AuZnAl in F-43m, cubic, at the lattice parameters of PtZnAl by GGA-PBEsol → average distance from each atom to its closest neighbor 2.547 Å, average nearest-neighbor distance at the 8-coordinate Au site 2.547 Å
MnFePdNi in P4mm, +2.25% shear strain between [100] and [001] by GGA-PBEsol → average distance from each atom to its closest neighbor 2.504 Å, min. Ni–1NN distance 2.454 Å, distance from nickel to the furthest atom in its first coordination sphere 2.670 Å
In3P2As in Cc, monoclinic, uniaxial strain ∥ [001]: +1%, transverse dimensions constant by GGA-PBEsol → average distance from each atom to its closest neighbor 2.565 Å, min. In–1NN distance 2.548 Å, distance from indium to the furthest atom in its first coordination sphere 2.634 Å
Rb2AgSbCl6 in Fm-3m, cubic, biaxially strained by +2.4% in the (111) plane, cell otherwise fixed by r²SCAN → average distance from each atom to its closest neighbor 2.891 Å, min. Ag–1NN distance 2.728 Å, distance from silver to the furthest atom in its first coordination sphere 2.728 Å
plumbous oxide (PbO), freestanding sheet by GGA-PBEsol → average distance from each atom to its closest neighbor 2.318 Å, thickness excluding van der Waals radii 2.397 Å, unit-cell parameter a 3.969 Å, average nearest-neighbor distance at the 4-coordinate Pb site 2.318 Å
GaScBAs3 in P63mc, on the lattice of GaAlBAs3 by PBE+D3(BJ) → average distance from each atom to its closest neighbor 2.456 Å, Sc-site bond distance averaged over the first neighbor shell 2.642 Å
MgMnO2 in P4/mmm, on the lattice of MgFeO2 by GGA-PBEsol → average distance from each atom to its closest neighbor 1.989 Å, average nearest-neighbor distance at the 4-coordinate Mn site 1.869 Å
WAl2 in Cmmm, orthorhombic, at the lattice parameters of TiAl2 by GGA-PBEsol → average distance from each atom to its closest neighbor 2.755 Å, average nearest-neighbor distance at the 12-coordinate W site 2.801 Å
SnSSe, freestanding sheet, +2.4% equibiaxial in-plane strain by GGA-PBEsol → average distance from each atom to its closest neighbor 2.651 Å, thickness excluding van der Waals radii 2.999 Å, min. Sn–1NN distance 2.622 Å, distance from tin to the furthest atom in its first coordination sphere 2.709 Å
Ge2SeTe in Pmn21, +3.38% shear strain between [001] and [010] by r2SCAN+rVV10 → average distance from each atom to its closest neighbor 2.638 Å, distance from selenium to the furthest atom in its first coordination sphere 2.608 Å
ordered SrHf0.5Ti0.5O3 in P4/mmm, tetragonal, uniaxial strain ∥ [100]: +2%, transverse dimensions constant by GGA-PBEsol → average distance from each atom to its closest neighbor 2.148 Å, min. Ti–1NN distance 1.962 Å, distance from titanium to the furthest atom in its first coordination sphere 2.009 Å
LiSr2Ge3 in Pnnm, -3% uniaxial strain along [010], other dimensions held by GGA-PBEsol → average distance from each atom to its closest neighbor 2.744 Å, min. Li–1NN distance 2.735 Å, distance from lithium to the furthest atom in its first coordination sphere 2.874 Å
ordered Ga0.75Al0.25Sb0.75As0.25 in Amm2, orthorhombic, biaxially strained by +2.4% in the (001) plane, cell otherwise fixed by GGA-PBE → average distance from each atom to its closest neighbor 2.638 Å, min. Sb–1NN distance 2.680 Å, distance from antimony to the furthest atom in its first coordination sphere 2.753 Å
ZrPtSi in Pnma, +3% biaxial strain in the (001) plane, other dimensions held by GGA-PBEsol → average distance from each atom to its closest neighbor 2.605 Å, min. Pt–1NN distance 2.510 Å, distance from platinum to the furthest atom in its first coordination sphere 2.620 Å
vanadium(IV) sulfide (VS2), freestanding sheet, at the lattice parameters of MoS2 by GGA-PBE → average distance from each atom to its closest neighbor 2.369 Å, thickness excluding van der Waals radii 2.991 Å, average nearest-neighbor distance at the 6-coordinate V site 2.369 Å
Zn5HgSTe5 in Cm, on the lattice of Cd5HgSTe5 by GGA-PBEsol → average distance from each atom to its closest neighbor 2.689 Å, average nearest-neighbor distance at the 4-coordinate Zn site 2.749 Å